Calculated properties

We ran harmonic transition-state theory on r²SCAN+rVV10//rev-vdW-DF2 on N<sub>2</sub>H<sub>4</sub>* dissociation to 2 NH<sub>2</sub>* on the Mo(110) surface covered with 1.7 (CH<sub>3</sub>)<sub>3</sub>CN per nm² (1.75 nm² cell) (remark: the same calculation in rev-vdW-DF2 missed its lab check on clean surfaces' barriers; any barrier to entering the layer is left out) and found that its log10 of the reactive sticking probability at 300 °C, assuming no blocking by the layer is 0.0. When RuO<sub>4</sub>* → RuO<sub>3</sub>* + O* on Ru(0001) with 5.9 × 10¹⁴ O atoms/cm² present beforehand (1.02 nm² cell) is calculated with harmonic transition-state theory on rev-vdW-DF2 (remark: this method missed its lab check on clean surfaces' barriers; no saddle was found on the path; may be too fast, as any rise to the separated fragments isn't counted), the log10 of the reactive sticking probability at 300 °C, assuming no blocking by the layer is 0.0.